Q: What does PBEsol on HSE06 geometries give for a Ga_Si-N_O pair in alpha-quartz silicon(IV) oxide (charge 0, spin 1, about C1 symmetry, nucleus: O with 2 Si at 1.59 to 1.63 Å, 2.7 Å from the atom with the most spin)?
A: The a_iso(¹⁷O) is -3.27 MHz, the electron–nuclear dipolar coupling constant T for ¹⁷O (A∥ = A_iso + 2T) is -1.54 MHz, the CQ(¹⁷O) is -4.74 MHz and the site spin magnetisation (Voronoi-cell integration) is 0.022 electrons.

Task: estimate the PBEsol result for Zr3Ga5 (Cmcm) (r2SCAN structure, axes b < a < c).
Answer: a-axis ρ₀λ figure of merit in the constant-mean-free-path approximation 25.1 ×10⁻¹⁶ Ω m², ρλ along the b axis at constant λ 24.8 ×10⁻¹⁶ Ω m², resistivity–mean free path product for transport along c, constant-λ approximation 20.6 ×10⁻¹⁶ Ω m² and product of bulk resistivity and electron mean free path ρ0λ (constant λ, conductivity averaged over directions) 23.3 ×10⁻¹⁶ Ω m²

Task: estimate the r2SCAN with spin–orbit coupling + Boltzmann transport with a constant relaxation time result for Lu2Au2In (No. 127) (relaxed using the r2SCAN functional) (remark: the same calculation in r2SCAN missed its lab check on Hall coefficients for a constant mean free path; so anisotropic that a polycrystal's value can lie far from the mean).
Answer: weak-field ordinary Hall coefficient at 295 K with the magnetic field along the a axis 0.439 ×10⁻¹⁰ m³/C, normal Hall coefficient at 295 K in a weak magnetic field parallel to c (negative for n-type conduction) -2.86 ×10⁻¹⁰ m³/C and direction-averaged ordinary low-field Hall coefficient RH at 295 K (negative for electrons) -0.661 ×10⁻¹⁰ m³/C

Q: What does HSE06 on r2SCAN geometries give for an O atom (bonded to 1 In, 1 Ga and 1 Zn; 2.95 Å from the defect) at interstitial H (charge -1; as H on metal; nearest metals Zn at 1.5 Å, Ga at 2.5 Å, Ga at 2.7 Å, In at 2.9 Å and Ga at 3.0 Å) in amorphous InGaZnO4 (cooled at 3 K/ps) (remark: such values missed their lab check; a learned potential made the glass; usually not the lowest form at this charge; includes a lasting rearrangement of the glass)?
A: The ¹⁷O C_Q is 5.51 MHz.

Q: What does r2SCAN give for brittle cleavage on a (111) plane containing an interstitial hydrogen layer in elemental silicon (No. 227) (15.61 H atoms/nm² (2 per primitive in-plane cell), charge-neutral supercell, cleaved between atomic layers 2.36 Å apart) (remark: the guests by themselves already part the crystal)?
A: The rigid decohesion energy at an opening of 0.25 Å is 0.000 J m-2, the rigid decohesion energy at an opening of 0.45 Å is 0.000 J m-2, the rigid decohesion energy at an opening of 0.6 Å is 0.001 J m-2, the rigid decohesion energy at an opening of 0.65 Å is 0.001 J m-2, the rigid decohesion energy at an opening of 0.9 Å is 0.002 J m-2 and the rigid decohesion energy at an opening of 1.4 Å is 0.003 J m-2.

Task: estimate the r2SCAN on r2SCAN+rVV10 geometries result for intact adsorbed BCl3 on bare W(110) (coverage 0.88 per nm²) (remark: at best metastable, as a reacted form is lower).
Answer: work function Φ of the adsorbate/substrate system 4.55 eV

Task: estimate the HISS result for an O vacancy near the interface of orthorhombic Hf0.5Zr0.5O2(100) on amorphous SiO2 (3.3 Å from interface 2 in a-SiO2, coordinated by 2 Si) (remark: one site in one model; shallow levels aren't counted).
Answer: lowest-energy charge state with the Fermi level at the valence-band maximum of orthorhombic Hf0.5Zr0.5O2 2 e and most stable charge state for EF at the conduction band minimum of orthorhombic Hf0.5Zr0.5O2 0.00 e

Task: estimate the DLPNO-CCSD(T)/CBS//B3LYP-D4 plus ωB97M-V/SMD solvation with no outer waters result for the aqueous equilibrium [NbO(OH)4(H2O)]⁻ + H2O2 ⇌ [NbO(O2)(OH)2(H2O)2]⁻ + H2O (ligand, in any protonation state: peroxide) (remark: not checked against measurements, and ωB97M-V/SMD's mean absolute error on binding constants is 8.1 log units).
Answer: common logarithm of the reaction equilibrium constant at 25 °C 8.7

Task: estimate the HSE06 on r2SCAN geometries result for an O atom (bonded to 2 In and 1 Zn; 2.31 Å from the defect) at an O vacancy (charge +2; the missing O was bonded to 1 In and 3 Zn; nearest metals In at 2.3 Å, Zn at 2.4 Å, Zn at 2.5 Å, Zn at 2.7 Å and Zn at 3.3 Å) in indium zinc oxide (amorphous, 1 In per 2 Zn) (remark: such values missed their lab check; a learned potential made the glass).
Answer: ¹⁷O C_Q 5.08 MHz

Task: estimate the r2SCAN result for a C_N-Mg_Si pair in beta-trisilicon tetranitride (No. 176) (-1 charge state, on the 3-fold coordinated N site (N–Si = 1.73 Å)) (remark: such values missed their lab check; the frozen core may make Si's shifts 10 to 20% too large).
Answer: ΔEB(Si 2p) relative to the perfect crystal (initial state, mean of 2 atoms 2.3 Å from the defect centre) -0.77 eV, ΔEB(Si 2p) w.r.t. perfect bulk (initial-state approx., 1 atom, 2.7 Å from defect center) -0.62 eV, initial-state Si 2p core-level binding-energy shift relative to the perfect crystal (single atom 3.4 Å from the defect center, lower value of the 2 inequivalent sites at that distance) -1.02 eV, initial-state ΔEB(Si 2p) w.r.t. perfect crystal (avg. of 2 atoms at r = 3.4 Å from defect center, higher-valued of 2 site types at this r) 0.03 eV, ΔEB(Si 2p) relative to the perfect crystal (initial state, mean of 2 atoms 3.6 Å from the defect centre) -1.08 eV and ΔEB(Si 2p) w.r.t. perfect bulk (initial-state approx., 1 atom, 3.9 Å from defect center) -1.04 eV

Q: What does HSE06 (relaxed in HSE06) give for interstitial Cl in amorphous Ga2O3 (Fermi level at the conduction band minimum, against ½Cl2) (remark: a learned potential made the glass; not checked against measurements)?
A: The SD of E_form over sites (charge state -1) is 0.31 eV.

Q: What does HSE06 (partly with r2SCAN force constants) + T-matrix and Boltzmann transport give for aluminum vacancies in zinc-blende aluminum monophosphide (q = -3, no scattering by free electrons or holes) (remark: the same calculation in r2SCAN missed its lab check on dopants that give free carriers; the defect's scattering is probably a little low; the change in the bonds probably reaches beyond the atoms calculated; a lower structure may have been missed; this charge state may not be the stable one)?
A: The threshold defect concentration (10% decrease in lattice thermal conductivity κ_lat, 300 K) is 4.1e+18 cm⁻³ and the threshold defect concentration (50% decrease in lattice thermal conductivity κ_lat, 300 K) is 5.9e+19 cm⁻³.

Task: estimate the harmonic transition-state theory on optB88-vdW//rev-vdW-DF2 result for the reaction Rh(chd)* + O* → Rh(cyclo[CH2CHCHCHCHCH])* + OH* on Rh(111) (chd: 1,3-cyclohexadiene) (remark: the same calculation in rev-vdW-DF2 missed its lab check on barriers).
Answer: lg(kf/s⁻¹) at 200 °C, site-normalised, unit coverages 3.8, lg(kf/s⁻¹) at 300 °C, site-normalised, unit coverages 5.4, lg(kf/s⁻¹) at 400 °C, site-normalised, unit coverages 6.5 and log10 of the reverse rate constant in s⁻¹ at 300 °C, per site at unit coverages 4.7

Task: estimate the LDA on r2SCAN+rVV10 geometries result for a free-standing (011) film of 8 cation layers cut from monoclinic (P21/c) ZrO2 (with 3 NH3 taken up on each face per 38 Å² cell) (remark: not checked against measurements).
Answer: surface energy (mean of both faces, relative to the crystal and free NH3 at 0 K) 0.0 J m-2, total energy referenced to the bulk monoclinic (P21/c) crystal and isolated NH3 molecules at T = 0 K -2.2 meV per cation and adsorption energy per NH3 relative to the bare film (negative if favorable) -1.339 eV

Task: estimate the ωB97M-V//ωB97X-D3(BJ) result for the S⁻ + MoCl3⁺ ion-pair channel of gas-phase MoSCl3 under electron impact (remark: not checked against measurements).
Answer: thermochemical reaction threshold ΔE(0 K) 10.74 eV

Task: estimate the r2SCAN result for interstitial N at the Σ3 (112)[1-10] symmetric tilt grain boundary in CsCl-type NiAl (most stable site, one solute atom per 0.80 nm²).
Answer: shortest N-Ni distance from the solute 1.89 Å, shortest N-Al distance from the solute 1.90 Å, Bader charge of the nitrogen solute -2.33 e and Voronoi atomic volume of segregated N 7.4 Å³

Task: estimate the HSE06 result for a Si dangling bond (backed by two Si and one O) with P in place of the Si near the interface of La-doped HfO2/SiO2 on Si(001) (0.4 Å into the Si from interface 4, the lower (001) face of Si against SiO2) (remark: one site in one model).
Answer: total spin magnetic moment (q = 0) 0.00 μ_B, d(P–O), shortest bond of the P atom, q = 0 1.65 Å and IAO partial charge on P (charge state 0) 0.36 e

Q: What does rev-vdW-DF2 give for Co(CH3C(O)CHC(CH2)O)* on Al/Co-terminated CoAl(110)?
A: The shortest bond from adsorbate Co to surface Co is 2.25 Å, the nearest-neighbour Co_ads–Al_surf distance is 2.49 Å, the nearest-neighbour C_ads–Co_surf distance is 2.11 Å, the nearest-neighbour C_ads–Al_surf distance is 2.40 Å, the nearest-neighbour H_ads–Co_surf distance is 1.76 Å and the nearest-neighbour O_ads–Al_surf distance is 1.84 Å.

Q: What does HSE06 on r2SCAN geometries give for an In atom (bonded to 6 O; 3.14 Å from the defect) at interstitial H (charge -1; as a hydroxyl; nearest metals Ga at 2.4 Å, In at 2.7 Å, In at 2.9 Å, Zn at 2.9 Å and In at 3.1 Å) in amorphous phase of In-Ga-Zn-O with 2:1:1 cation stoichiometry (remark: such values missed their lab check, which had only other elements; a learned potential made the glass; the structure isn't a minimum in HSE06; it may ionize in a larger cell; metals trap two of the electrons, and in HSE06 such forms are almost never as stable as charge +1; includes a lasting rearrangement of the glass)?
A: The ¹¹⁵In quadrupolar coupling constant C_Q is 241 MHz.

Task: estimate the LAK on r2SCAN geometries result for a Ga atom (bonded to 4 O; 3.25 Å from the defect) at an O vacancy holding one H (charge -1; as H on metal; the missing O was bonded to 2 In and 1 Zn; nearest metals In at 2.0 Å, Zn at 2.3 Å, In at 2.5 Å, Ga at 2.8 Å and Ga at 3.4 Å) in amorphous phase of In-Ga-Zn-O with 3:2:1 cation stoichiometry (remark: such values missed their lab check; a learned potential made the glass; it may ionize in a larger cell; metals trap two of the electrons, and in HSE06 such forms are almost never as stable as charge +1).
Answer: NQCC C_Q for Ga-71 -10.9 MHz

Task: estimate the optB88-vdW//rev-vdW-DF2 result for the cyclo[CH2CHCHCHCHCH] surface species on iridium (111) (remark: the same calculation in rev-vdW-DF2 missed its lab check).
Answer: ΔEf [CH4(g)/H2(g) reference] 4.18 eV

Q: What does transition-state theory on rev-vdW-DF2//r2SCAN+rVV10 give for the reaction O-H* + MoO2Cl2 → O-MoO2Cl* + HCl at a full inhibitor layer of bis(dimethylamino)dimethylsilane (bound by SiMe2(NMe2)2 + H* → SiC4H12N* + C2H7N; 3.1 per nm²), less one molecule per cell, on OH-terminated amorphous Ta2O5 (4.7 OH nm⁻²) (A = 1.27 nm², P = 10 Pa) (remark: not checked against measurements; one patch of a glass that a learned potential made; the slab has a lower form; with estimated vibrations)?
A: The Arrhenius activation energy Ea with the adsorbed state as initial state, T = 400 °C is 0.33 eV, the log10 of the surface reaction rate constant relative to the adsorbed state, k in s⁻¹, T = 400 °C is 9.4, the log10 of the reverse rate constant in s⁻¹ at 400 °C is 10.5 and the log10 γ (γ = reaction probability per collision) at 400 °C is -5.1.

Q: What does PBEsol + Boltzmann transport with a constant mean free path give for Zr5CuBi3 (No. 193) (relaxed using the r2SCAN functional) (remark: the same calculation in r2SCAN missed its lab check; so anisotropic that a polycrystal's value can lie far from the mean)?
A: The apparent carrier concentration from the magnitude of the mean Hall coefficient at 295 K is 4.75 ×10²² cm⁻³ and the Hall mobility at 295 K normalized to a 1 nm mean free path is 0.543 cm2/V·s.

Q: What does r2SCAN+rVV10 with spin–orbit coupling give for Co on N's site in free-standing monolayer h-BN (remark: the conduction band edge is a weakly bound state; such values missed their lab check)?
A: The E_CBM - E(1+/0) is 4.71 eV and the E_CBM - E(0/1-) is 0.95 eV.